formula	symmetry	case	method	remark	Fermi velocity averaged over the Fermi surface [×10⁵ m/s]
Ag (silver)	Fm$\bar{3}$m, cubic	r2SCAN-relaxed structure	r²SCAN+SOC	-	15.1
BaAl2Si2	I4/mmm	r2SCAN structure	hybrid DFT (HSE06)	-	6.99
TiP-type hafnium phosphide	P6$_{3}$/mmc, hexagonal	r2SCAN-relaxed structure	LAK	-	5.93
Pd$_{4}$S (tetrapalladium sulfide)	P$\bar{4}$2$_{1}$c, tetragonal	r2SCAN-relaxed structure	hybrid DFT (HSE06)	-	4.18
YCu$_{4}$Al$_{8}$	I4/mmm, tetragonal	r2SCAN-relaxed structure	DFT (PBEsol)	-	6.91
Y$_{2}$Ru$_{3}$Ge$_{5}$	Ibam, orthorhombic	r2SCAN-optimized geometry with lattice parameters c < a < b	LAK	-	3.84
Ni$_{3}$Te$_{2}$	P2$_{1}$/m, monoclinic	r²SCAN meta-GGA geometry, axes labelled c, a, b from longest to shortest	LAK	-	3.35
Ni$_{2}$ZnGe	Fm$\bar{3}$m, cubic	r2SCAN-relaxed structure	r²SCAN+SOC	-	7.06
LuAu$_{2}$In	Fm$\bar{3}$m, cubic	r2SCAN-relaxed structure	DFT (r2SCAN)	-	10.3
alpha-ThSi2-type LaSi2	I41/amd	r2SCAN structure	r²SCAN+SOC	-	7.23
orthorhombic platinum monogermanide	-	r²SCAN meta-GGA geometry, axes labelled c, a, b from longest to shortest	DFT (PBEsol)	-	7.16
Cu$_{5}$Sn$_{2}$Te$_{7}$	C2, monoclinic	r2SCAN-optimized geometry with lattice parameters b < c < a	DFT (r2SCAN)	without dispersion, so weakly bound layers or chains may lie too far apart	4.72
Rh$_{6}$Sn$_{5}$B$_{2}$	P$\bar{6}$2m, hexagonal	r2SCAN-relaxed structure	hybrid DFT (HSE06)	-	6.81
Nb$_{2}$Be$_{17}$	R$\bar{3}$m, rhombohedral	r2SCAN-relaxed structure	r²SCAN+SOC	-	6.07
Heusler YAu2In	Fm-3m	r2SCAN structure	LAK	-	9.69
CoBe$_{12}$	I4/mmm, tetragonal	r2SCAN-relaxed structure	LAK	-	6.02
Cs$_{5}$Cd$_{2}$Tl$_{11}$	Amm2, orthorhombic	r2SCAN-relaxed structure, a < c < b	hybrid DFT (HSE06)	-	7.42
LaGaBi$_{2}$	P6/mmm, hexagonal	r2SCAN-relaxed structure	hybrid DFT (HSE06)	without dispersion, so weakly bound layers or chains may lie too far apart	8.14
Cu7Cd4As	Pnnm	r2SCAN structure, axes c < a < b	r²SCAN+SOC	-	6.32
NbSn$_{2}$	Fddd, orthorhombic	relaxed using the r2SCAN functional, a the shortest axis and c the longest	hybrid DFT (HSE06)	-	5.03
L12 ScGa$_{3}$	-	r2SCAN-relaxed structure	LAK	-	9.67
C14 Laves phase KNa$_{2}$	-	r2SCAN-relaxed structure	DFT (r2SCAN)	a lower, magnetic state may exist	7.53
ScNi$_{2}$Si$_{2}$	I4/mmm, tetragonal	r2SCAN-relaxed structure	hybrid DFT (HSE06)	-	6.50
Pt$_{5}$TlP	P4/mmm, tetragonal	r2SCAN-relaxed structure	hybrid DFT (HSE06)	-	8.06
Ta$_{2}$Be$_{17}$	R$\bar{3}$m, rhombohedral	r2SCAN-relaxed structure	hybrid DFT (HSE06)	-	7.18
LaPt$_{2}$B$_{2}$C (lanthanum platinum borocarbide)	I4/mmm, tetragonal	r2SCAN-relaxed structure	DFT (r2SCAN)	-	6.25
Hf$_{2}$S (dihafnium sulfide)	P6$_{3}$/mmc, hexagonal	r2SCAN-relaxed structure	DFT (PBEsol)	-	4.16
LaNiGa$_{2}$	Cmmm, orthorhombic	r2SCAN-relaxed structure, a < c < b	r²SCAN+SOC	-	4.51
ScPtSi	Pnma, orthorhombic	r²SCAN meta-GGA geometry, axes labelled c, a, b from longest to shortest	r²SCAN+SOC	-	4.96
Ti$_{3}$SiC$_{2}$ (titanium silicon carbide)	P6$_{3}$/mmc, hexagonal	r2SCAN-relaxed structure	DFT (PBEsol)	-	5.37
NiP3	Im-3	r2SCAN structure	DFT (PBEsol)	-	3.12
Zr5Pb3	P63/mcm	r2SCAN structure	r²SCAN+SOC	-	3.35